Sr3SeTe2 in Immm, (100) surface, 9.1 Å film; mTASK; CBM depth below vacuum: 0.66 eV
PbCs₂F₆ in P-3m1, (11-20) surface, 12.8 Å film; HISS+SOC; CBM depth below vacuum: 3.66 eV
Sn₂HfGeO₈ in Immm, (010) surface, 10.0 Å film; r2SCAN; CBM depth below vacuum: 5.67 eV
matlockite-type YOCl, (100) surface, 3.9 Å film; r2SCAN; CBM depth below vacuum: 1.86 eV
AuBa₂P in Fm-3m, (110) surface, 8.3 Å film; r2SCAN+D3(BJ)-ATM+SOC; CBM depth below vacuum: 2.51 eV
Sr₂SiO₄ in P2₁/m, (110) surface, 7.7 Å film; LDA; CBM depth below vacuum: 1.41 eV
Hf₂La₂O₅Se₂ in I4/mmm, (101) surface, 12.0 Å film; HSE06; CBM depth below vacuum: 1.80 eV
SnSr₂, (001)-oriented slab, about 10 Å thick, with Ba for the outermost Sr; HSE06; CBM depth below vacuum: 1.89 eV
CaCu2S2 in P-3m1, (11-20) surface, 3.8 Å film; r2SCAN+D4; CBM depth below vacuum: 2.33 eV
B₄P₃As in P3m1, (11-20) surface, 4.8 Å film; optPBE-vdW; CBM depth below vacuum: 5.64 eV
Ga₂Si₂O₇ in C2/m, (110) surface, 9.7 Å film; r2SCAN+D4; CBM depth below vacuum: 4.39 eV
AuNaO₂ in Cmcm, (100) surface, 9.0 Å film; SCAN+rVV10; CBM depth below vacuum: 3.78 eV
ordered Hf₀.₆Zr₀.₂Ti₀.₂Se₂ in Cm, free-standing 2D crystal, 2 layers; LDA; CBM depth below vacuum: 5.53 eV
monoclinic ScOF in P21/c, (010) surface, 7.7 Å film; PBEsol; CBM depth below vacuum: 1.14 eV
Lu2S2Te in Immm, (010) surface, 7.8 Å film; HISS; CBM depth below vacuum: 3.06 eV
In₅N₂PAs₂ in R3m, (11-20) surface, 7.9 Å film; r2SCAN+SOC; CBM depth below vacuum: 4.52 eV
half-Heusler NiTiGe, (110) surface, 11.9 Å film; PBEsol; CBM depth below vacuum: 4.07 eV
CaBa₂SeO₆ in Fm-3m, (110) surface, 11.5 Å film; r2SCAN; CBM depth below vacuum: 2.78 eV
Hf2ZrS4Se2 in C2, sheet, 2 layers; HSEsol; CBM depth below vacuum: 5.08 eV
Ga2SeS, sheet; sX-LDA; CBM depth below vacuum: 3.98 eV
P2S3 in Pmn21, sheet, 4 layers; LDA; CBM depth below vacuum: 3.78 eV
PdPb₂Cl₆ in P2₁/c, (001) surface, 8.1 Å film; PBEsol; CBM depth below vacuum: 4.75 eV
Cs₃ClBr₂ in P-3m1, (10-10) surface, 4.3 Å film; PBEsol+D3(BJ); CBM depth below vacuum: 0.65 eV
ordered Hg₀.₅Zn₀.₅S₀.₇₅Te₀.₂₅ in P3m1, (11-20) surface, 10.1 Å film; LDA; CBM depth below vacuum: 4.51 eV
Au2BrI in P42cm, sheet, 2 layers; HSE06+D3(BJ) (remark: doubtful); CBM depth below vacuum: 2.70 eV
KCNS in Pbcm, (010) surface, 13.1 Å film; revTPSS; CBM depth below vacuum: 1.64 eV
SnGeBi₂Se₅ in Cm, (010) surface, 11.6 Å film; r2SCAN; CBM depth below vacuum: 3.68 eV
BaMgO2 in P4/nmm, (100) surface, 11.8 Å film; r2SCAN; CBM depth below vacuum: 0.92 eV
YAgSe2 in P-421m, (001) surface, 12.8 Å film; LDA; CBM depth below vacuum: 4.06 eV
AgScSrSSe₂ in Cmcm, (110) surface, 11.5 Å film; PBEsol; CBM depth below vacuum: 3.65 eV
AlCrF₆ in R-3, (11-20) surface, 9.9 Å film; LDA; CBM depth below vacuum: 7.09 eV
MgCd2Cl6 in C2/m, sheet, 1 layer; rVV10; CBM depth below vacuum: 4.19 eV